Simulation summary

The (11-20) surface of LiSrAlSb2 (P3m1) was studied in r2SCAN, where its γ_surf equals 0.5 J/m2.

CuAsS (Pnma) (temperature: 300) was studied in Boltzmann equation in PET-MAD, on a structure that the potential relaxed and DFT didn't, where its wave-like tunneling fraction of κL at 300 K from the Boltzmann transport equation with a machine learning potential equals 1.60 %, its 4-phonon scattering normalised by total scattering for heat-transporting modes at 300 K (phonon Boltzmann equation, MLFF) equals 14.5 %, its thermal-conductivity-weighted median phonon mean free path at 300 K from the BTE with a machine-learning interatomic potential equals 112.1 nm, its phonon thermal conductivity along a at 300 K from the BTE with MLIP force constants equals 5.98 W/(m·K), its MLIP-BTE κl ∥ b at 300 K equals 9.22 W/(m·K) and its c-axis κ_lat at 300 K from Boltzmann transport with a machine-learned force field equals 7.30 W/(m·K).

Ti2SnO6 (P-31m) was studied in r2SCAN, where its r2SCAN phonon thermal conductivity in the a direction at 300 K from Boltzmann transport theory equals 8.29 W/(m·K), its lattice thermal conductivity along the b axis at 300 K (BTE, r2SCAN) equals 8.29 W/(m·K), its c-axis phonon thermal conductivity κph at T = 300 K (Boltzmann transport equation, r²SCAN meta-GGA) equals 7.93 W/(m·K), its phonon mean free path at 50% cumulative lattice thermal conductivity at 300 K (BTE, r2SCAN) equals 74.2 nm, its isotropic average of the lattice thermal conductivity tensor at 300 K without isotopic disorder (phonon Boltzmann equation, r2SCAN meta-GGA) equals 8.23 W/(m·K) and its fractional four-phonon contribution to the inverse lifetime of heat-carrying phonons at 300 K from Boltzmann transport theory at the r2SCAN level equals 12.3 %.

Within r²SCAN+rVV10, the (02-21) surface plane of Au2Zn3 (P-3m1) is found to have a γ_surf of 1.1 J/m2.

MgHf2N2S2 (R-3m) was studied in HSE06, where its band strength A of the most intense infrared absorption with the HSE06 hybrid functional equals 4025 km/mol per formula unit, its volume-normalized sum of all IR mode intensities calculated with HSE06 equals 71.48 km/mol per Å³ and its HSE06 frequency of the most intense IR mode equals 530 1/cm.

BaPbMnTiO6 (R3m) was studied in r²SCAN+U, where its highest magnetic moment on any atom equals 2.56 μ_B, its saturation magnetization equals 0.00 T and its E(lowest non-FM order) − E(FM) equals -9 meV per magnetic atom.

Within phonons alone in r²SCAN, at 300 K, Ti6Si2P (P-62m) is found to have an electron mean free path λ at 300 K (r2SCAN) of 10.2 nm.

Within PBEsol, Y2ThRu6 (C2/c) is found to have a ΔHf of -0.3 eV/atom.